Relaxed structures from a DFT study of antisite disorder in Co2Si (Pnma); long-range order parameter 0.51, where 1 is ordered and 0 random, begun with parallel moments

They can include metastable forms, forms that only their symmetry keeps from distorting, and reference structures, such as a clean host or a free molecule. Many lattices were held, and may come from another functional. Learned potentials proposed many of the starting structures, and made any amorphous part.

A periodic cell (128 Co and 64 Si atoms, net moment 67.6 μB), relaxed in PBEsol with the lattice free:
192
Lattice="-9.5891 -3.5789 -7.1968 -9.7602 3.544 7.4483 0.1118 10.5994 -7.2777" pbc="T T T"
Si -11.541 7.812 -12.7
Si -7.884 6.091 -11.719
Co -10.062 6.029 -11.36
Co -11.257 4.348 -10.255
Si -11.112 7.82 -10.26
Co -8.676 7.776 -10.276
Si -6.365 7.854 -10.259
Co -8.669 4.068 -10.053
Co -13.481 8.05 -10.083
Si -12.502 5.969 -9.178
Co -5.305 6.145 -9.126
Co -2.87 9.684 -9.061
Si -7.718 6.153 -8.974
Co -7.625 9.674 -8.999
Si -10.35 2.784 -8.864
Co -10.134 6.216 -8.9
Si -7.527 2.5 -8.839
Co -10.225 9.424 -8.741
Co -14.785 9.745 -8.708
Co -11.07 0.797 -7.966
Si -13.789 4.199 -7.993
Co -6.766 4.377 -8.037
Co -4.103 7.949 -7.941
Si -13.844 7.94 -7.76
Co -11.42 4.422 -7.736
Co -6.432 7.926 -7.744
Si -8.765 7.989 -7.716
Co -16.158 7.919 -7.585
Si -8.826 0.876 -7.514
Si -9.043 4.483 -7.501
Si -11.33 7.792 -7.541
Si -5.437 5.974 -6.85
Co -12.879 6.1 -6.784
Si -0.472 9.612 -6.786
Co -5.385 2.732 -6.655
Co -3 6.214 -6.697
Co -12.76 9.68 -6.718
Co -2.968 9.657 -6.688
Co -7.837 -0.917 -6.553
Si -5.481 9.706 -6.587
Co -10.217 2.645 -6.523
Co -12.723 2.697 -6.547
Co -7.775 2.655 -6.519
Co -7.777 6.228 -6.547
Co -17.499 9.647 -6.516
Co -7.778 9.731 -6.543
Si -10.263 -0.78 -6.396
Co -10.287 6.145 -6.421
Si -15.263 6.186 -6.389
Si -15.189 9.721 -6.357
Si -10.252 9.818 -6.402
Co -9.326 -2.735 -5.604
Co -13.961 0.841 -5.492
Si -6.547 0.861 -5.466
Co -4.203 4.452 -5.504
Si -4.117 7.922 -5.531
Co -11.431 0.921 -5.385
Si -13.819 4.371 -5.355
Co -6.608 4.467 -5.41
Co -13.952 7.947 -5.398
Si -1.78 8.061 -5.381
Co -11.494 4.421 -5.327
Co -18.881 7.741 -5.334
Co -8.997 7.91 -5.344
Co -11.474 7.993 -5.271
Co -11.538 11.467 -5.257
Co -16.271 4.353 -5.178
Co -9.032 4.462 -5.229
Co -16.401 11.443 -5.176
Co -8.912 0.868 -5.084
Co -6.352 8.058 -5.06
Co -16.425 7.862 -5.03
Co -6.723 11.371 -4.949
Si -3.236 2.628 -4.372
Si -12.825 -0.757 -4.289
Co -2.931 6.225 -4.266
Si -0.592 6.21 -4.273
Si -7.972 -1.067 -4.237
Co -5.486 -0.949 -4.196
Si -7.913 2.738 -4.156
Si -5.339 6.019 -4.157
Si -17.433 6.066 -4.207
Si -12.519 6.247 -4.233
Co -12.697 9.741 -4.162
Si -8.004 9.658 -4.165
Co -2.926 9.772 -4.233
Co -10.424 -1.025 -4.139
Si -12.547 2.455 -4.099
Co -14.843 2.741 -4.117
Co -10.234 2.658 -4.124
Co -5.559 2.672 -4.149
Co -14.816 6.033 -4.089
Co -7.749 6.145 -4.051
Co -10.184 6.205 -4.07
Co -15.055 9.674 -4.065
Co -10.277 9.75 -4.067
Si -5.151 9.903 -4.047
Co -6.899 0.842 -3.199
Co -4.394 7.91 -3.225
Si -1.932 4.456 -3.11
Co -4.302 0.869 -3.011
Co -4.218 4.374 -3.004
Co -8.69 11.577 -2.987
Co -11.403 0.836 -2.9
Co -11.469 4.474 -2.919
Co -13.621 7.897 -2.911
Co -8.969 7.926 -2.899
Co -13.797 11.457 -2.874
Co -11.365 11.512 -2.853
Si -9.182 0.592 -2.791
Co -13.874 0.905 -2.836
Si -16.139 1.06 -2.808
Si -16.286 4.215 -2.846
Si -13.773 4.384 -2.753
Co -9.024 4.41 -2.84
Si -15.879 7.835 -2.833
Si -11.288 8.014 -2.814
Si -6.607 4.339 -2.729
Si -6.655 7.881 -2.692
Si -6.29 11.54 -2.675
Co -18.802 4.769 -2.559
Co -2.681 2.545 -2.108
Si -5.402 -0.792 -1.885
Si -0.42 2.666 -1.93
Co -3.021 6.158 -1.864
Si -12.577 -0.742 -1.758
Si -10.307 2.631 -1.779
Co -5.454 6.107 -1.775
Co -7.794 2.568 -1.734
Co -12.625 2.676 -1.69
Co -10.257 6.176 -1.66
Co -7.713 9.705 -1.719
Co -12.624 9.768 -1.663
Co -10.129 9.781 -1.734
Co -10.132 13.215 -1.667
Co -17.539 2.709 -1.568
Co -15.032 2.736 -1.598
Co -5.219 2.66 -1.592
Co -15.03 6.022 -1.635
Co -12.614 6.128 -1.619
Co -7.867 6.149 -1.563
Co -5.18 9.711 -1.564
Si -7.744 13.206 -1.59
Si -3.891 0.967 -0.676
Si -3.945 4.4 -0.665
Co -8.973 11.401 -0.555
Co -8.943 0.859 -0.539
Co -1.48 0.942 -0.482
Si -8.938 4.415 -0.481
Co -13.895 7.883 -0.501
Co -11.515 7.94 -0.477
Co -9.032 7.959 -0.501
Si -18.543 0.918 -0.362
Co -16.305 0.878 -0.421
Co -11.39 0.914 -0.416
Co -6.433 0.857 -0.438
Si -13.842 1.048 -0.434
Co -11.273 4.326 -0.423
Co -6.563 4.396 -0.383
Co -6.545 7.909 -0.415
Co -11.423 11.482 -0.4
Co -16.253 4.365 -0.3
Si -13.797 4.425 -0.275
Co -3.005 2.684 0.524
Si -10.318 9.617 0.583
Co -7.949 2.637 0.664
Si -5.54 6.12 0.696
Co -7.912 9.678 0.669
Co -12.725 2.656 0.8
Co -12.694 6.21 0.763
Co -10.347 6.243 0.788
Co -15.165 2.561 0.855
Si -10.382 2.609 0.894
Si -5.643 2.663 0.872
Si -7.98 6.367 0.859
Co -4.442 0.871 1.637
Co -9.204 0.894 1.876
Co -9.227 4.503 1.884
Co -11.553 8.001 1.939
Co -14.023 0.864 2.012
Co -14.018 4.38 2.027
Co -11.609 4.428 2.027
Co -6.822 4.548 2.074
Co -9.198 8.017 2.061
Si -7.986 2.717 2.948
Co -12.834 2.612 3.19
Co -10.322 2.627 3.202
Co -5.559 2.714 3.215
Co -8.116 6.265 3.238
Co -10.579 6.19 3.332
Si -11.501 4.201 4.408
Co -8.914 4.321 4.4

A periodic cell (128 Co and 64 Si atoms, net moment 69.9 μB), relaxed in PBEsol with the lattice free:
192
Lattice="4.8984 -10.4039 0.0116 9.8406 6.9554 -0.0065 0.0015 -0.0142 14.6811" pbc="T T T"
Si 6.6 -7.679 0.364
Co 4.295 -7.729 0.482
Si 4.148 -4.548 0.513
Si 6.818 -4.33 0.515
Co 11.669 -0.787 0.516
Si 9.251 6.233 0.461
Si 9.384 -4.013 0.627
Co 1.807 -0.985 0.58
Co 4.39 -0.97 0.609
Si 9.133 2.53 0.58
Co 11.749 -4.179 0.678
Si 9.154 -0.906 0.674
Co 6.769 -0.825 0.677
Si 4.445 2.471 0.691
Co 6.754 2.644 0.717
Co 11.61 2.694 0.654
Co 5.669 -9.465 1.604
Co 10.108 -5.98 1.556
Si 3.029 -2.564 1.622
Si 12.879 -2.366 1.712
Co 9.969 4.436 1.694
Co 3.038 -6.14 1.805
Co 5.568 -6.087 1.762
Si 3.122 0.684 1.786
Co 10.34 0.892 1.784
Si 7.646 4.43 1.8
Co 7.934 -2.58 1.908
Co 10.51 -2.439 1.904
Co 5.454 0.768 1.892
Si 7.91 -6.031 1.973
Si 5.586 -2.41 2.063
Co 7.897 1.02 2.079
Co 4.146 -4.132 2.894
Co 4.22 -7.828 2.968
Co 6.658 -4.314 2.985
Si 1.651 -0.978 2.993
Si 9.23 2.568 3.026
Si 6.481 -7.861 3.091
Co 9.077 -4.313 3.095
Si 11.349 -4.237 3.069
Co 9.149 -0.826 3.077
Si 11.681 2.429 3.06
Co 3.923 2.545 3.068
Si 6.331 2.543 3.052
Co 3.965 -0.983 3.155
Co 6.72 -0.84 3.171
Si 11.531 -0.657 3.155
Si 9.155 6.071 3.214
Co 12.828 -2.651 4.095
Co 5.536 -9.649 4.181
Co 10.415 -6.073 4.204
Co 5.483 -6.017 4.195
Co 10.344 4.162 4.192
Co 3.13 -6.08 4.27
Co 7.937 -2.55 4.287
Co 10.407 -2.481 4.314
Co 5.448 0.813 4.326
Si 8.065 -6.076 4.41
Co 5.54 -2.634 4.376
Si 7.888 0.731 4.425
Co 10.245 1.012 4.41
Si 3.14 -2.734 4.521
Si 3.132 0.813 4.498
Si 7.838 4.392 4.542
Co 4.317 -7.88 5.375
Co 6.801 -7.753 5.408
Co 6.887 -4.465 5.448
Si 9.291 -4.147 5.434
Co 1.905 -1.012 5.394
Co 6.808 2.579 5.428
Co 11.637 -4.298 5.539
Co 11.715 -0.883 5.493
Co 11.726 2.543 5.537
Co 9.244 6.032 5.535
Co 4.374 -4.42 5.589
Co 4.348 -0.931 5.619
Co 6.766 -0.883 5.59
Co 9.195 -0.912 5.553
Co 4.346 2.615 5.582
Si 9.247 2.673 5.679
Si 5.612 -9.508 6.556
Si 3.129 -6.196 6.682
Co 5.493 -6.148 6.699
Co 10.271 -5.947 6.708
Si 5.678 -2.66 6.701
Co 12.917 -2.603 6.669
Co 10.505 4.287 6.692
Co 3.1 -2.703 6.826
Co 8.039 -2.635 6.783
Co 10.49 -2.544 6.758
Si 10.463 0.692 6.817
Co 3.073 0.87 6.764
Si 5.584 0.907 6.751
Co 8.145 0.995 6.825
Co 7.947 4.263 6.839
Si 7.867 -6.208 6.961
Co 1.865 -0.914 7.808
Si 9.139 5.979 7.848
Co 4.304 -7.901 7.869
Co 6.83 -4.393 7.917
Co 11.683 -4.316 7.906
Co 4.259 -0.86 7.919
Co 11.724 -0.899 7.907
Co 6.809 -0.846 7.928
Co 11.69 2.481 7.937
Co 6.727 -7.889 7.979
Si 9.198 -4.248 7.992
Co 9.169 -0.925 7.957
Co 4.283 2.599 8.021
Co 6.686 2.657 7.952
Si 4.273 -4.385 8.071
Si 9.15 2.644 8.248
Co 5.446 -9.766 8.985
Co 5.462 -2.568 9.027
Co 5.491 -6.129 9.074
Co 5.462 0.842 9.127
Co 10.412 4.39 9.141
Co 10.331 -5.937 9.174
Co 10.416 -2.676 9.184
Co 3.017 -2.555 9.181
Co 3.063 0.766 9.167
Co 3.077 -6.194 9.288
Co 10.429 0.805 9.27
Co 12.906 -2.684 9.409
Co 7.905 0.804 9.361
Co 7.913 4.487 9.383
Co 7.913 -5.963 9.536
Co 7.918 -2.669 9.493
Si 4.45 -7.859 10.216
Si 11.678 -0.931 10.24
Si 6.884 -7.913 10.312
Si 6.494 -4.311 10.263
Si 6.697 -0.871 10.285
Si 9.251 -0.918 10.299
Si 6.622 2.673 10.282
Co 11.664 2.663 10.334
Co 4.248 -4.282 10.388
Si 11.605 -4.319 10.43
Si 1.852 -0.92 10.37
Si 4.31 -0.906 10.395
Co 4.29 2.607 10.445
Si 9.303 6.018 10.438
Si 9.25 -4.31 10.532
Co 9.109 2.638 10.511
Co 5.54 -9.527 11.431
Co 5.764 -6.094 11.478
Co 5.684 -2.547 11.488
Co 5.663 0.819 11.524
Si 10.491 1.059 11.546
Si 3.314 -5.963 11.625
Co 3.121 -2.593 11.603
Co 3.102 0.754 11.583
Co 10.491 4.314 11.578
Co 10.489 -6.096 11.666
Co 10.476 -2.54 11.654
Si 12.955 -2.543 11.813
Si 7.97 0.984 11.807
Si 8.094 -6.031 11.903
Si 8.068 -2.542 11.923
Si 8.069 4.242 11.903
Co 11.74 -0.674 12.564
Co 6.92 -7.768 12.748
Co 4.385 -7.727 12.691
Co 9.301 -0.669 12.701
Si 4.411 2.312 12.74
Co 4.429 -4.282 12.775
Co 6.827 -4.328 12.849
Co 11.77 -4.284 12.796
Co 1.918 -0.868 12.798
Co 11.803 2.575 12.758
Co 9.3 6.075 12.802
Co 9.287 -4.3 12.892
Co 4.322 -0.782 12.861
Co 6.837 -0.783 12.855
Co 9.357 2.528 12.984
Co 6.814 2.583 12.961
Si 5.571 -9.509 13.739
Si 5.578 -2.435 13.828
Co 5.567 -6.001 13.946
Si 10.658 4.309 13.905
Co 3.116 -6.097 13.994
Si 10.738 -5.956 14.004
Co 3.203 -2.669 14.022
Co 10.498 -2.45 14.005
Co 12.949 -2.527 14.055
Co 5.567 0.827 14.106
Si 10.619 0.867 14.088
Co 7.958 -2.588 14.167
Co 8.017 0.833 14.226
Co 3.025 0.937 14.206
Co 8.244 4.377 14.29
Co 8.215 -6.116 14.356

A periodic cell (128 Co and 64 Si atoms, net moment 67.9 μB), relaxed in PBEsol with the lattice free:
192
Lattice="-9.7849 -7.0193 -0.016 -9.8054 7.0468 0.0062 -0.0075 -0.0223 -14.5625" pbc="T T T"
Co -12.688 -4.372 -14.187
Co -10.374 -0.856 -14.064
Co -3.089 -0.903 -14.094
Co -12.817 -0.813 -14.071
Si -5.404 2.634 -14.115
Co -8.011 -4.372 -13.976
Si -17.51 -0.83 -14.011
Si -5.501 -0.849 -13.975
Si -8.034 2.511 -14.02
Co -15.249 -0.929 -13.907
Co -7.89 -0.826 -13.898
Co -12.867 2.646 -13.919
Co -15.341 2.652 -13.946
Co -10.415 2.676 -13.936
Si -10.568 6.092 -13.836
Si -10.411 -4.311 -13.721
Co -9.217 -6.285 -12.951
Co -9.024 4.509 -13.032
Co -14.081 -2.744 -12.933
Co -4.316 0.969 -12.886
Co -4.258 -2.656 -12.781
Co -1.844 0.843 -12.824
Co -14.093 0.925 -12.795
Co -9.167 0.914 -12.771
Co -6.717 -2.723 -12.745
Co -9.154 -2.629 -12.685
Co -11.661 -2.521 -12.712
Co -16.563 0.927 -12.744
Co -11.614 4.353 -12.731
Co -11.61 0.89 -12.583
Co -6.754 1.161 -12.53
Co -6.692 4.399 -12.189
Si -12.771 -4.43 -11.834
Si -10.272 -0.848 -11.801
Si -3.116 -0.807 -11.782
Si -12.921 -0.847 -11.739
Co -7.976 -4.439 -11.589
Co -5.512 -0.845 -11.608
Co -15.257 2.614 -11.595
Si -7.83 -0.987 -11.517
Si -17.957 -0.66 -11.522
Si -15.334 -0.717 -11.517
Si -5.34 2.574 -11.454
Co -12.881 2.705 -11.534
Co -10.382 2.697 -11.547
Co -10.532 -4.412 -11.392
Si -8.158 2.559 -11.404
Co -10.511 6.112 -11.392
Co -14.108 -2.552 -10.545
Si -11.586 -2.589 -10.448
Si -4.275 -2.577 -10.414
Co -13.895 0.77 -10.363
Co -4.125 0.824 -10.41
Co -8.792 4.492 -10.377
Co -6.631 -2.735 -10.299
Co -9.362 0.71 -10.311
Si -1.69 0.73 -10.307
Co -16.481 0.896 -10.332
Si -11.612 1.137 -10.204
Co -9.151 -6.056 -10.129
Co -9.223 -2.704 -10.15
Si -6.541 0.768 -10.132
Si -11.226 4.298 -10.14
Si -6.543 4.276 -9.931
Co -12.571 -4.355 -9.481
Co -2.804 -1.091 -9.372
Si -15.107 2.537 -9.281
Si -7.756 -4.449 -9.171
Co -7.859 -0.902 -9.172
Co -7.752 2.492 -9.166
Si -10.346 -4.414 -9.087
Co -5.376 -0.959 -9.101
Co -15.238 -0.884 -9.061
Si -10.328 -0.941 -9.093
Co -12.773 2.731 -9.069
Co -12.658 -1.085 -9.013
Si -17.537 -0.7 -9.05
Co -5.289 2.513 -9.018
Co -10.2 2.606 -8.955
Co -10.073 6.097 -8.795
Si -14.15 -2.69 -8.173
Si -13.796 0.796 -8.065
Si -4.132 0.674 -8.044
Si -8.863 0.86 -7.953
Co -1.804 0.857 -7.977
Si -8.983 4.276 -7.974
Co -4.241 -2.681 -7.917
Co -6.671 -2.621 -7.927
Si -11.753 -2.855 -7.797
Si -8.94 -2.62 -7.806
Co -6.59 0.801 -7.762
Co -16.212 0.939 -7.771
Si -9.171 -6.111 -7.722
Co -11.338 0.672 -7.662
Co -6.632 4.315 -7.694
Co -11.572 4.392 -7.719
Co -13.104 -4.453 -6.981
Co -10.456 -4.362 -6.772
Co -7.973 -4.42 -6.782
Co -17.944 -0.885 -6.804
Si -15.406 2.764 -6.773
Co -5.523 -0.961 -6.661
Co -3.11 -0.874 -6.709
Co -8.074 2.64 -6.691
Si -5.738 2.556 -6.67
Si -15.608 -0.973 -6.629
Si -12.86 -1.004 -6.625
Co -7.871 -0.908 -6.623
Co -13.048 2.471 -6.622
Si -10.601 2.697 -6.648
Si -10.269 -1.027 -6.527
Si -10.65 6.229 -6.499
Co -14.335 -2.651 -5.687
Co -9.444 0.881 -5.731
Si -4.287 -2.6 -5.555
Co -4.525 0.944 -5.568
Co -9.514 4.432 -5.643
Co -11.686 -2.6 -5.538
Si -16.833 0.908 -5.501
Co -1.987 1.006 -5.512
Co -9.309 -6.134 -5.413
Co -6.613 -2.764 -5.374
Co -9.18 -2.716 -5.446
Si -11.687 0.92 -5.38
Si -14.158 0.893 -5.294
Co -6.972 1.025 -5.151
Co -11.917 4.427 -5.206
Co -7.04 4.346 -5.121
Si -12.838 -4.287 -4.445
Si -8.148 -0.902 -4.352
Co -15.484 -0.732 -4.364
Si -8.367 2.653 -4.371
Co -10.502 -0.87 -4.252
Co -12.931 -0.79 -4.345
Si -3.216 -0.656 -4.323
Co -10.594 2.616 -4.263
Co -10.417 -4.365 -4.228
Co -8.014 -4.391 -4.231
Si -18.044 -0.834 -4.238
Co -5.68 -0.827 -4.233
Co -13.014 2.522 -4.178
Si -5.555 2.697 -4.194
Co -10.622 6.199 -4.137
Si -15.371 2.633 -4.026
Co -4.263 -2.616 -3.184
Co -14.148 -2.544 -3.162
Co -9.072 0.866 -3.177
Co -9.125 4.409 -3.162
Co -11.669 -2.577 -3.071
Co -4.358 0.961 -3.109
Co -9.264 -6.089 -3.031
Co -9.247 -2.626 -3.027
Co -16.628 0.906 -3.023
Si -11.658 0.864 -2.973
Co -1.872 0.992 -3.049
Si -6.742 -2.56 -2.908
Co -14.186 0.836 -2.93
Si -11.566 4.325 -2.93
Si -6.715 0.86 -2.812
Si -6.771 4.48 -2.749
Co -12.942 -4.286 -2.001
Co -3.06 -0.918 -1.984
Co -12.876 -0.882 -1.889
Co -10.408 -0.81 -1.897
Co -10.428 2.534 -1.856
Co -8.006 2.638 -1.853
Co -5.568 2.71 -1.884
Co -7.962 -4.325 -1.841
Co -15.362 -0.865 -1.776
Co -7.936 -0.857 -1.835
Co -5.441 -0.885 -1.807
Co -17.8 -0.844 -1.779
Co -12.907 2.568 -1.759
Co -15.351 2.701 -1.79
Co -10.475 -4.397 -1.605
Co -10.445 6.327 -1.616
Si -9.291 4.366 -0.84
Si -9.057 -6.074 -0.727
Co -4.269 -2.66 -0.679
Co -14.061 -2.561 -0.725
Co -11.626 -2.504 -0.674
Co -9.144 0.852 -0.674
Co -4.313 0.908 -0.745
Si -2.059 0.862 -0.712
Co -6.708 -2.598 -0.555
Si -9.111 -2.498 -0.599
Co -16.533 0.95 -0.63
Si -14.19 0.89 -0.589
Co -11.669 4.374 -0.61
Co -6.727 0.909 -0.517
Si -11.53 0.963 -0.423
Co -6.901 4.305 -0.32
